Formula & Space group & System & Theory & Remark & Result \\
\hline
Ba$_3$Sn$_2$ & P4$_3$2$_1$2 & - & r²SCAN & - & mean atomic volume 40.1 A^3/atom \\
ordered Hf$_{0.6}$Zr$_{0.4}$N & C2/m & -0.8% uniaxial strain along [001] & GGA-PBEsol & doubtful: it includes the strain energy of another functional's geometry & elastic strain energy -0.994 meV/atom \\